We ran r2SCAN meta-GGA on Ti3Pd7 in C2/m and found that its per-atom electron population of the occupied Ti(3d) states is 2.7, its DOS-weighted average of E − EF over occupied Ti 3d states is -2.48 eV, its per-atom electron population of the occupied Pd(4d) states is 9.3 and its DOS-weighted average of E − EF over occupied Pd 4d states is -3.64 eV.

We ran r²SCAN+rVV10 on C10H10Cl4OTi2 in P21/c, monoclinic and found that its per-atom electron population of the occupied Ti(3d) states is 2.2, its centre of gravity of the occupied Ti 3d states with respect to the top of the valence band is -2.59 eV, its per-atom electron population of the occupied H(1s) states is 0.7, its centre of gravity of the occupied H 1s states with respect to the top of the valence band is -5.72 eV, its per-atom electron population of the occupied C(2p) states is 2.9 and its centre of gravity of the occupied C 2p states with respect to the top of the valence band is -4.15 eV.

When V10Ge6N in P-31m is calculated with r2SCAN meta-GGA, the per-atom electron population of the occupied N(2p) states is 4.1 and the DOS-weighted average of E − EF over occupied N 2p states is -5.89 eV.

We ran r2SCAN meta-GGA on TlAg2CaF8 in P2/m and found that its per-atom electron population of the occupied F(2p) states is 5.7 and its DOS-weighted average of E − EF over occupied F 2p states is -3.76 eV.

When Sc3PtN in Pnma, orthorhombic is calculated with r2SCAN meta-GGA, the per-atom electron population of the occupied Sc(3d) states is 1.7, the DOS-weighted average of E − EF over occupied Sc 3d states is -2.38 eV, the per-atom electron population of the occupied Pt(5d) states is 9.0, the DOS-weighted average of E − EF over occupied Pt 5d states is -3.52 eV, the per-atom electron population of the occupied N(2p) states is 4.3 and the DOS-weighted average of E − EF over occupied N 2p states is -4.00 eV.

We ran r2SCAN meta-GGA on MgSi in P21/m and found that its per-atom electron population of the occupied Si(3p) states is 3.7 and its DOS-weighted average of E − EF over occupied Si 3p states is -3.60 eV.

We ran r2SCAN meta-GGA on Rb3TlO3 in C2/m, monoclinic and found that its per-atom electron population of the occupied O(2p) states is 5.1 and its centre of gravity of the occupied O 2p states with respect to the top of the valence band is -0.75 eV.

We ran r2SCAN meta-GGA on Ni3Ir in Pnma, orthorhombic and found that its per-atom electron population of the occupied Ni(3d) states is 8.8, its DOS-weighted average of E − EF over occupied Ni 3d states is -2.24 eV, its per-atom electron population of the occupied Ir(5d) states is 8.0 and its DOS-weighted average of E − EF over occupied Ir 5d states is -3.77 eV.

When PrRhSi2 in Cmcm, orthorhombic is calculated with r2SCAN meta-GGA, the per-atom electron population of the occupied Pr(5d) states is 2.3, the DOS-weighted average of E − EF over occupied Pr 5d states is -2.47 eV, the per-atom electron population of the occupied Rh(4d) states is 8.4, the DOS-weighted average of E − EF over occupied Rh 4d states is -3.10 eV, the per-atom electron population of the occupied Si(3p) states is 2.7 and the DOS-weighted average of E − EF over occupied Si 3p states is -3.25 eV.

When Sr2VF6 in P21/c is calculated with r²SCAN+U, the per-atom electron population of the occupied V(3d) states is 3.4, the centre of gravity of the occupied V 3d states with respect to the top of the valence band is -1.02 eV, the per-atom electron population of the occupied F(2p) states is 5.7 and the centre of gravity of the occupied F 2p states with respect to the top of the valence band is -6.03 eV.

We ran r2SCAN meta-GGA on YScRuSi2 in I-4m2, tetragonal and found that its per-atom electron population of the occupied Si(3p) states is 3.0 and its DOS-weighted average of E − EF over occupied Si 3p states is -3.09 eV.

We ran r2SCAN meta-GGA on Zr3Ni8Al in R3m, rhombohedral and found that its per-atom electron population of the occupied Zr(4d) states is 3.2, its DOS-weighted average of E − EF over occupied Zr 4d states is -2.82 eV, its per-atom electron population of the occupied Ni(3d) states is 8.8, its DOS-weighted average of E − EF over occupied Ni 3d states is -2.26 eV, its per-atom electron population of the occupied Al(3p) states is 2.5 and its DOS-weighted average of E − EF over occupied Al 3p states is -3.72 eV.

We ran r2SCAN meta-GGA on YRhSi3 in I4mm and found that its per-atom electron population of the occupied Y(4d) states is 2.2, its DOS-weighted average of E − EF over occupied Y 4d states is -3.35 eV, its per-atom electron population of the occupied Rh(4d) states is 8.4, its DOS-weighted average of E − EF over occupied Rh 4d states is -3.91 eV, its per-atom electron population of the occupied Si(3p) states is 2.7 and its DOS-weighted average of E − EF over occupied Si 3p states is -4.34 eV.

We ran r²SCAN+rVV10 on Be(H2PO2)2 in P41212, tetragonal and found that its per-atom electron population of the occupied H(1s) states is 1.0, its centre of gravity of the occupied H 1s states with respect to the top of the valence band is -3.83 eV, its per-atom electron population of the occupied P(3p) states is 1.9, its centre of gravity of the occupied P 3p states with respect to the top of the valence band is -4.89 eV, its per-atom electron population of the occupied O(2p) states is 5.0 and its centre of gravity of the occupied O 2p states with respect to the top of the valence band is -2.50 eV.

We ran r2SCAN meta-GGA on Co21In2B6 in Fm-3m, cubic and found that its per-atom electron population of the occupied Co(3d) states is 7.8, its DOS-weighted average of E − EF over occupied Co 3d states is -2.52 eV, its per-atom electron population of the occupied In(5s) states is 1.2, its DOS-weighted average of E − EF over occupied In 5s states is -7.08 eV, its per-atom electron population of the occupied In(5p) states is 2.6 and its DOS-weighted average of E − EF over occupied In 5p states is -3.92 eV.

When K2Ag2PbF6 in C2/m is calculated with r2SCAN meta-GGA, the per-atom electron population of the occupied K(3p) states is 6.0, the centre of gravity of the occupied K 3p states with respect to the top of the valence band is -11.60 eV, the per-atom electron population of the occupied Ag(4d) states is 9.9, the centre of gravity of the occupied Ag 4d states with respect to the top of the valence band is -1.42 eV, the per-atom electron population of the occupied Pb(6s) states is 1.9 and the centre of gravity of the occupied Pb 6s states with respect to the top of the valence band is -5.06 eV.